Calculated properties

Compound  Case  Method  Remark  Result
scission of the Si-N bond of Si(NH2)(OH)2-NH2 (a Si3N4 model cluster) by OH⁻ in aqueous solution  3 additional explicit water molecules, 1 M etchant, associative mechanism  r²SCAN-D4/SMD//B3LYP-D4  this method missed its lab check  Gibbs free energy of the reactant complex relative to the separated reactants at 25 °C -3.7 kJ/mol; relative Gibbs energy of TS1 (Si-O bond forming and H transfer, 25 °C, separated reactants taken as zero) 44.8 kJ/mol; Gibbs energy change from the separated reactants to the first intermediate (adduct) at 25 °C 20.7 kJ/mol; G(TS2) − G(separated reactants) for H transfer at 25 °C 25.7 kJ/mol; second-intermediate free energy referenced to the free reactants (adduct, 25 °C) 3.6 kJ/mol; free energy of the third activated complex (H transfer) relative to the sum of the individual reactant free energies at 25 °C 8.4 kJ/mol
bare Ru(0001)  B atom (in B2H5; bonded to 3 H and B, and to 3 Ru of the surface) of reacted B2H6 (split into B2H5 (on Ru) and H (on Ru)), coverage 0.99 per nm²  r²SCAN ΔSCF on r²SCAN+rVV10 geometries  not checked against measurements; other products may be lower  B 1s core-level shift relative to B bonded to 4 H and one B in gas-phase B2H6 after adding the work function of the adsorbate-free surface -2.64 eV; initial-state (IS) contribution to the B 1s core-electron binding energy (CEBE) shift from B coordinated by 4 H and one B in gaseous B2H6, corrected by adding the adsorbate-free substrate's work function 1.15 eV; final-state part of ΔBE(B 1s) vs. B bonded to 4 H and B in B2H6(g) (work function Φ of the adsorbate-free surface added) -3.79 eV